Simulation summary

HfRh3 (space group Pm-3m) | TPSS | density of states within about 0.4 eV of the Fermi level: 0.869 states/eV per atom